Simulation summary

With mBEEF, we obtain for SrMgSb (space group I4/mmm) (remark: doubtful: it includes the strain energy of another functional's geometry) a formation energy of -0.8 eV per atom.

Calculations on Ca2HfSe4 (space group P2_1/m) with DFT-r2SCAN yield a formation energy of -1.8 eV per atom.

With DFT-HSE06, we obtain for Sr2TiO3F2 (space group P4/nmm) a formation energy of -3.5 eV per atom.

Calculations on Cd4Mg4Se7Te (space group Pmm2) with PET-OMat-S (machine-learned potential) yield a formation energy of -0.9 eV per atom.

With SCAN+rVV10, we obtain for SrCu2O4 (space group I41/a) a formation energy of -1.6 eV per atom.

With r2SCAN+rVV10, we obtain for Sr2NiSO6 (space group I4/m) (remark: doubtful: it includes the strain energy of another functional's geometry) a formation energy of -2.1 eV per atom.

Calculations on Ga3Se4 (space group R-3m) with r2SCAN-L (remark: doubtful: it includes the strain energy of another functional's geometry) yield a formation energy of -0.5 eV per atom.

With DFT-r2SCAN, we obtain for Pd7Ni (space group Fm-3m) (ferromagnetic order) (remark: doubtful) a formation energy of 0.0 eV per atom.

With DFT-r2SCAN, we obtain for AgAlSe2 (space group Pna2_1) a formation energy of -0.7 eV per atom.

Calculations on TiV2AlC2 (space group P6_3/mmc) with r2SCAN+SOC yield a formation energy of -0.8 eV per atom.

With RPA@PBEsol, we obtain for Co6BSiGe (space group P-6) (ferromagnetic order) (remark: doubtful: it includes the strain energy of another functional's geometry) a formation energy of -0.1 eV per atom.

Calculations on MoTiSSe3 (space group Pm) with r2SCAN+rVV10 yield a formation energy of -0.9 eV per atom.

Calculations on Sc2PAs (space group P63/mmc) with PET-OMat-S (machine-learned potential) yield a formation energy of -1.4 eV per atom.

Calculations on ScIrFeB2 (space group I-4m2) with MACE-MPA-0 (machine-learned potential) yield a formation energy of -0.6 eV per atom.

With DFT-PBEsol, we obtain for Ni5B2 (space group Cmmm) a formation energy of -0.1 eV per atom.

Calculations on Ta2Ni2Au (space group P4/mbm) with AM05 (remark: doubtful: it includes the strain energy of another functional's geometry) yield a formation energy of -0.2 eV per atom.

With PET-OMat-S (machine-learned potential), we obtain for Co2IrNi2Al5 (space group Amm2) a formation energy of -0.7 eV per atom.

With DFT-r2SCAN, we obtain for KAg2PO4 (space group I-42m) a formation energy of -1.7 eV per atom.

Calculations on ordered Sn0.1875Si0.8125 (space group R3m) with DFT-PBEsol yield a formation energy of 0.1 eV per atom.

With DFT-r2SCAN, we obtain for Sn3SeTe2 (space group P-3m1) (P3m1 chemical order, 17% hetero-pairs) a formation energy of -0.3 eV per atom.

Calculations on ordered Ta1.5Nb0.5Mo (space group I4/mmm) (I4/mmm chemical order, 67% hetero-pairs) with WC (remark: doubtful: it includes the strain energy of another functional's geometry) yield a formation energy of -0.1 eV per atom.

With DFT-PBEsol, we obtain for Ti5GeSi2 (space group I4/mcm) a formation energy of -0.8 eV per atom.

With DFT-r2SCAN, we obtain for Sn2Cd2SeTe3 (space group I4/mmm) a formation energy of -0.4 eV per atom.

Calculations on SrFeHgGa2 (space group P4/mmm) with DFT-PBEsol (remark: not the ground state; doubtful) yield a formation energy of -0.3 eV per atom.